compound; symmetry; system; functional; remark; [ρ(B) − ρ(0)]/ρ(0) (orbital, B ⊥ J, mean of three axes, Bλ = 100 T nm) [%]; [ρ(B) − ρ(0)]/ρ(0) (orbital, B ⊥ J, mean of three axes, Bλ = 1000 T nm) [%]; orbital contribution to the longitudinal magnetoresistance at Bλ = 100 T nm, averaged over x, y and z [%]; orbital contribution to the longitudinal magnetoresistance at Bλ = 1000 T nm, averaged over x, y and z [%]
Re₃B; Cmcm; r2SCAN structure, axes a < c < b; PBEsol + Boltzmann transport with a constant mean free path; not checked against measurements; 2.2; 39; 1.2; 17